rhombohedral Nb₃TiO₆ [R3̄], neutral oxygen vacancy (V_O) by r²SCAN+U -> M_tot(with vacancy) − M_tot(pristine) 0.00 μ_B
orthorhombic ScAsTe [Pnma] by HSE06 -> calculated direct band gap 0.59 eV, bandgap calculated with spin–orbit coupling (SOC) 0.47 eV
hexagonal GaCoTi(112̄1) slab [P6̄2m] by r2SCAN -> r2SCAN E_ads(H₂O, molecular) -1.02 eV
monoclinic MoZn₈P₈Se₇S₁₆ [Cm] by r²SCAN+D4 -> theoretical density 3.79 g/cm³, formation energy with respect to competing phases 150 meV/atom
tetragonal Mo₃Ta₅ [P4/mmm] by r²SCAN, from the Fermi surface -> directionally averaged Drude plasma energy 6.77 eV
rhombohedral Ni₆MgSi₄(022̄1) slab [R3̄m], spin-unpolarized by r2SCAN -> γ_surf 1.52 J/m^2
orthorhombic BiSn₂In [Pmmn], face: (1 0 2) by r2SCAN (remark: on (102)) -> U_PZC from r2SCAN -0.66 V, EDL capacitance computed with the r2SCAN functional 15.3 μF/cm²
HfZr5N4 [C2/m], interstitial C by r2SCAN -> binding energy of a single interstitial C atom 2.53 eV, ΔV on adding one C atom 1.8 Å3, change in total magnetization of the cell upon insertion of one C atom 0.00 μ_B
CaIrO3 [Cmcm], (130) surface by r2SCAN -> energy of hydrogen adsorption with the regularized-restored SCAN (r²SCAN) functional -0.87 eV, ΔE_CH₃* (r2SCAN) -0.08 eV, E_ads(H) − E_ads(CH₃) (r²SCAN) -0.79 eV
orthorhombic HfAg₂Rb₂S₄ [C222] by DD-r²SCANH with spin-orbit coupling -> calculated energy gap 3.78 eV
hexagonal BiAgBa [P6₃/mmc], neutral bismuth vacancy (V_Bi) by r²SCAN+rVV10 -> M_tot(with vacancy) − M_tot(pristine) 0.00 μ_B
monoclinic In₃Ni₂Sr₃ [C2/m] by r2SCAN -> theoretical density 5.54 g/cm³, formation energy with respect to competing phases 41 meV/atom, cohesive energy (E_coh) 3.12 eV atom⁻¹, density of states at the Fermi level 0.48 per eV per atom